Calculated properties

Compound, System, Theory, Remark, "Baseline mean ICOHP per surviving O–Hf back bond, prior to modification, surface O that goes on to bond 1 added H [eV]", "⟨ICOHP⟩ of intact O–Hf backbonds, after modification, surface O with 1 added H [eV]"
7.6 HCl/nm² adsorbed on hydroxylated monoclinic HfO2(001) with an initial bridging-OH coverage of 7.6 nm⁻², simulation cell with a 1.05 nm² cross-section parallel to the surface, r²SCAN+rVV10, from a provisional projection, -6.67, -4.40